Formula & Symmetry & Theory & Remark & Result & experiment \\
\hline
Ra$_{2}$PuS$_{6}$ & P4$_{2}$/nmc, no. 137 & r²SCAN+rVV10 & - & electrons per atom (filled shells, Pu 6d) 2.5; electrons per atom (filled shells, Pu 5f) 5.1; band centre from the valence band top (filled shells, Pu 5f) -1.29 eV; electrons per atom (filled shells, S 3p) 4.7; band centre from the valence band top (filled shells, S 3p) -2.35 eV & - \\
La2Pd4AgSi3 & P-4m2 & r2SCAN & - & resistivity times mean free path along worst axis 23.7 ×10⁻¹⁶ Ω m² & - \\
BaNdZn$_{3}$GaO$_{7}$ & P6$_{3}$mc, no. 186 & r²SCAN shifted to the HSE06 gap & 4f levels left out & onset of direct absorption at 1 per μm 3.94 eV; calculated onset above band gap 0.02 eV; onset of direct absorption at 10 per μm 4.92 eV; direct absorption at 589 nm 0.00 per μm; efficiency of an ideal solar cell 0.5 μm thick by direct absorption 0.0 % & - \\
Ti$_{2}$CoCu & P4/mmm, no. 123 & r2SCAN & - & volume 13.9 Å³/atom & - \\
Rh2ZrAl & P4/mmm & r2SCAN & - & volume 15.4 Å³/atom & - \\
La$_{13}$Sc$_{3}$ & Amm2, no. 38 & r2SCAN & - & mean Bader charge (La) 0.01 e; mean Bader charge (Sc) -0.01 e & - \\
LaCoGe$_{3}$ & I4mm, no. 107 & r2SCAN & - & bulk modulus 103 GPa & - \\
HoCuPb & P6$_{3}$mc, no. 186 & r2SCAN & - & shear modulus 52.3 GPa; Young's modulus 129 GPa; Poisson ratio 0.23; density 11 g/cm³; hydrostatic bulk modulus 78.5 GPa; universal anisotropy index 0.15 & - \\
La$_{2}$FeCrO$_{6}$ & P2$_{1}$/c, no. 14 & r²SCAN+U & - & electron density of states mass 7.5 m_e; effective density of conduction states at 300 K 5.1e+20 per cm³; distance to the next conduction band of its spin 0.00 eV; distance to the conduction bottom of the other spin 1.66 eV; hole mass 4.9 m_e; hole density of states mass 6.2 m_e & - \\
UIrGa5 & P4/mmm & r2SCAN & - & largest spin moment within a sphere 2.21 μB & - \\
Na$_{3}$Mn$_{3}$GeO$_{8}$ & C2/m, no. 12 & r²SCAN+U & - & nearest neighbours (Ge–O) 1.88 Å; nearest neighbours (Mn–O) 1.92 Å; nearest neighbours (Na–O) 2.36 Å & - \\
Pd$_{6}$GaAl & P4/mmm, no. 123 & r2SCAN & - & electrons per atom (filled shells, Pd 4d) 9.3; band centre from the Fermi level (filled shells, Pd 4d) -2.78 eV; electrons per atom (filled shells, Ga 4s) 1.2; band centre from the Fermi level (filled shells, Ga 4s) -6.32 eV; electrons per atom (filled shells, Ga 4p) 1.9; band centre from the Fermi level (filled shells, Ga 4p) -3.84 eV & - \\
CaMgPb & Pnma, no. 62 & r2SCAN & - & reflectance (450 nm) 61 %; reflectance (550 nm) 63 %; reflectance (633 nm) 56 %; reflectance (650 nm) 56 % & - \\
Hf$_{2}$RhIr & Cmcm, no. 63 & r2SCAN & - & mean Bader basin volume (Hf) 12.9 Å³; mean Bader basin volume (Rh) 22.4 Å³; mean Bader basin volume (Ir) 22.4 Å³ & - \\
LuMnF7 & P21/m & r²SCAN+U & - & volume 13.2 Å³/atom & - \\
BiGaIr₂S₆ & P2₁/m, no. 11 & r2SCAN & - & shear modulus 35.1 GPa; Young's modulus 88.7 GPa; Poisson ratio 0.26; density 7.04 g/cm³; hydrostatic bulk modulus 57.2 GPa; universal anisotropy index 1.3 & - \\
beta-silver iodate & - & r²SCAN+rVV10 & - & calculated least direct gap with spin-orbit coupling 2.66 eV & AgIO3 (Pca21): band gap 3.4 eV (approximate value) \\
Cr$_{2}$Ir$_{3}$Zn & P4/mmm, no. 123 & r2SCAN & - & resistivity times mean free path along worst axis 20.1 ×10⁻¹⁶ Ω m² & - \\
antiperovskite Ca$_{3}$PbO & - & r2SCAN & - & field gradient Vzz (Ca) -3.04 ×10²¹ V/m²; field gradient's asymmetry (Ca) 0.00; quadrupole coupling size (Ca) 3.00 MHz; highest NQR line (Ca) 0.642 MHz; field gradient Vzz (Pb) 0.00 ×10²¹ V/m²; field gradient Vzz (O) 0.00 ×10²¹ V/m² & - \\
Ca$_{2}$YIn & P4mm, no. 99 & r2SCAN & - & mean Bader charge (Ca) 1.09 e; mean Bader charge (Y) -0.05 e; mean Bader charge (In) -2.13 e & - \\
K$_{2}$Bi$_{2}$SnS$_{6}$ & C2/m, no. 12 & r²SCAN+rVV10 & - & formation energy -0.82 eV/atom & - \\
C10H24Cl3CuN & P-1 & r²SCAN+rVV10 & - & site moments (Cu) 0.56 μB & - \\
Ca$_{2}$Rh$_{3}$Al & R-3m, no. 166 & r2SCAN & - & mean Bader charge (Ca) 1.31 e; mean Bader charge (Rh) -1.38 e; mean Bader charge (Al) 1.51 e & - \\
Ca$_{3}$MgO$_{4}$ & Cmmm, no. 65 & r2SCAN & - & electrons per atom (filled shells, O 2p) 5.4; band centre from the valence band top (filled shells, O 2p) -1.24 eV & - \\
Y3Ni3Ge & C2/m & r2SCAN & - & volume 19.2 Å³/atom & - \\
Fe4Ni15Pt & P4/mmm & r2SCAN & - & volume 11.1 Å³/atom & - \\
Fe$_{5}$NiPt$_{4}$ & Pmmm, no. 47 & r2SCAN & - & site moments (Ni) 0.85 μB & - \\
BaPt2Sn2 & P4/nmm & r2SCAN & - & mean Bader basin volume (Ba) 25.4 Å³; mean Bader basin volume (Pt) 26.8 Å³; mean Bader basin volume (Sn) 21.2 Å³ & - \\
VFeGe & Ima2, no. 46 & r2SCAN & - & largest spin moment within a sphere 2.51 μB; best other order less best altermagnet -56 meV per magnetic atom & - \\
Cs4RbNaBi2 & P-6m2 & r²SCAN+rVV10 & - & hole mass (in the ab plane) 2.2 m_e; hole mass (along c) 7.5 m_e & - \\
C$_{7}$H$_{15}$N$_{3}$O$_{5}$ & P2$_{1}$, no. 4 & r²SCAN+rVV10 & - & electron mass (at 10° from a) 4.3 m_e; electron mass (along b) 13 m_e; electron mass (at 10° from the normal to the ab plane) 30 m_e & - \\
CsGeH & P2$_{1}$/m, no. 11 & r²SCAN+rVV10 & - & mean Bader charge (Cs) 0.72 e; mean Bader charge (Ge) -0.24 e; mean Bader charge (H) -0.48 e & - \\